Simulation summary

- orthorhombic perovskite BaTiO3, electrons in the conduction band: r²SCAN + SOC Seebeck coefficient at 300 K (doping 1e+18 per cm³) -508 μV/K, Seebeck coefficient at 300 K (doping 1e+19 per cm³) -315 μV/K, Seebeck coefficient at 300 K (doping 1e+20 per cm³) -156 μV/K, Seebeck coefficient at 300 K (doping 1e+21 per cm³) -97 μV/K
- GaAl2N3 (Cm), at 300 K: r2SCAN meta-GGA cubic forces at classical thermal displacements percent of harmonic 12, four phonon percent of heat carrying phonons scattering 2, tunnelling percent of conductivity 0.00
- rhombohedral As4 Ga4 Hg1 S1 (#160): r2SCAN meta-GGA (remark: signs depend on the cell's orientation) piezoelectric strain coefficient (d15) 2.1 pC/N, piezoelectric strain coefficient (d22) 1.0 pC/N, piezoelectric strain coefficient (d31) 0.8 pC/N, piezoelectric strain coefficient (d33) 0.0 pC/N
- Na4TeO5 (P-1), electrons: HSE06 + SOC Seebeck coefficient at 300 K (doping 1e+18 per cm³) -391 μV/K, Seebeck coefficient at 300 K (doping 1e+19 per cm³) -201 μV/K, Seebeck coefficient at 300 K (doping 1e+20 per cm³) -63 μV/K
- orthorhombic Sn1 Sr2 (#62): r2SCAN meta-GGA mean electronic permittivity 13.38
- hexagonal Cu1 Ni1 (#194): r2SCAN meta-GGA rms displacement along one axis at 298 K (Ni) 0.070 Å, rms displacement along one axis at 298 K (Cu) 0.071 Å
- monoclinic N2 S2 Se1 Y4 (#12), electrons in the conduction band: r²SCAN + SOC Seebeck coefficient at 600 K (doping 1e+18 per cm³) -636 μV/K, Seebeck coefficient at 600 K (doping 1e+19 per cm³) -438 μV/K, Seebeck coefficient at 600 K (doping 1e+20 per cm³) -241 μV/K, Seebeck coefficient at 600 K (doping 1e+21 per cm³) -60 μV/K
- tetragonal Cu1 P1 S4 Sr1 (#82): r²SCAN+rVV10 and r²SCAN largest longitudinal e 0.39 C/m², largest longitudinal d 19.9 pC/N, largest shear d 95.7 pC/N, size of hydrostatic d 0.0 pC/N, largest longitudinal g 173 mV m/N, largest thickness coupling k2 3.2 %
- CuBeGaSe3 (Cm): r2SCAN meta-GGA rms displacement along one axis (Be, 0 K) 7.0 pm, rms displacement along one axis (Be, 300 K) 10.2 pm, rms displacement along one axis (Cu, 0 K) 5.1 pm, rms displacement along one axis (Cu, 300 K) 11.8 pm, rms displacement along one axis (Ga, 0 K) 4.3 pm, rms displacement along one axis (Ga, 300 K) 9.3 pm
- tetragonal Ag1 Cd1 Cu1 Se4 Si1 (#82): r2SCAN meta-GGA Frohlich coupling (hole) 0.68, Frohlich coupling (electron) 0.28
- monoclinic Ba1 F8 La2 (#12): r2SCAN meta-GGA static dielectric constant 20
- cubic Ti3 W1 (#225), at 300 kelvin: r2SCAN meta-GGA median free path (heat carriers) 8.6 nm, median speed (heat carriers) 2.1 km/s, median lifetime (heat carriers) 5.2 ps
- rhombohedral Ba6 N2 Te3 (#167), at 300 kelvin: r²SCAN+rVV10 lattice thermal conductivity 0.89 W/(m K), isotopically pure lattice thermal conductivity 0.90 W/(m K), lattice thermal conductivity in 100 nm grains 0.75 W/(m K), lattice thermal diffusivity 0.76 mm²/s, isochoric heat capacity 1.18 MJ/(m³ K), heat capacity weighted anharmonic linewidth percent of frequency 4.1
- monoclinic Ag1 F5 Ge1 (#15): r2SCAN meta-GGA mean on site force constant (Ag) 49 N/m, mean on site force constant (Ge) 582 N/m, mean on site force constant (F) 159 N/m
- orthorhombic Ag1 Cu1 In2 S8 Sn2 (#44): r2SCAN meta-GGA rms displacement at 298 K (In, a) 0.108 Å, rms displacement at 298 K (In, b) 0.097 Å, rms displacement at 298 K (In, c) 0.106 Å, rms displacement at 298 K (Sn, a) 0.087 Å, rms displacement at 298 K (Sn, b) 0.104 Å, rms displacement at 298 K (Sn, c) 0.092 Å
- Ni4Ta2O9 (P-3c1): r²SCAN+U and HSE06 static dielectric constant 13
- monoclinic Ca5 Ir2 (#15): r2SCAN meta-GGA calculated band gap with spin-orbit coupling 0.00 eV
- tetragonal Nb2 Ni1 Ru1 Sn2 (#122): r²SCAN + SOC (remark: The undoped crystal's own electrons and holes change the coefficient by 10 μV/K or more up to 10¹⁹ per cm³ at 600 K and up to 10²⁰ at 900 K, and the second set's often at heavier doping and lower temperature too. Those values, of which some even have their sign reversed, hang on the gap, and on giving electrons and holes the same relaxation time. HSE06 gives these bands a gap of 0.58 eV) undoped Seebeck coefficient (300 K) 87 μV/K, undoped Seebeck coefficient (600 K) 2 μV/K, undoped Seebeck coefficient (900 K) -49 μV/K
- monoclinic F8 Mg1 Y2 (#12), hole transport: HSE06 + SOC (remark: The holes are so heavy that they may hop rather than move in bands, which the calculation assumes) highest power factor over relaxation time (300 K) 15 ×10¹⁰ W/(m K² s), highest power factor over relaxation time (600 K) 17 ×10¹⁰ W/(m K² s), highest power factor over relaxation time (900 K) 18 ×10¹⁰ W/(m K² s)
- orthorhombic Ag2 La1 Mg5 (#71): r2SCAN meta-GGA phonon energy below which half of the resistivity at 77 K lies 8.4 meV
- monoclinic Hf2 S6 Ti1 (#12): r²SCAN+rVV10 (remark: without LO-TO splitting) highest zone-center phonon 347 cm⁻¹
- orthorhombic Ca3 Ge2 Sr1 (#26): r²SCAN + SOC (remark: The undoped crystal's own electrons and holes change the coefficient by 10 μV/K or more up to 10¹⁸ per cm³ at 600 K and up to 10¹⁹ at 900 K, and the second set's often at heavier doping and lower temperature too. Those values, of which some even have their sign reversed, hang on the gap, and on giving electrons and holes the same relaxation time. r2SCAN usually makes a gap too narrow. HSE06 gives these bands a gap of 0.81 eV) undoped Seebeck coefficient with scattering by density of states (600 K) -558 μV/K, undoped Seebeck coefficient with scattering by density of states (900 K) -380 μV/K
- orthorhombic Mo3 Ta1 (#71): PBEsol + SOC plasma energy 7.2 eV, root mean square Fermi speed 0.83 ×10⁶ m/s, coupling weighted logarithmic mean phonon energy 22 meV, coupling weighted root mean square phonon energy 24 meV, lambda times mean square phonon energy 140 meV², phonon energy below which half of lambda lies 24 meV
- monoclinic Nb1 O4 Sc1 (#12): r2SCAN meta-GGA percent change of axes for 1 percent of volume (a) 0.36, percent change of axes for 1 percent of volume (b) 0.27, percent change of axes for 1 percent of volume (c) 0.39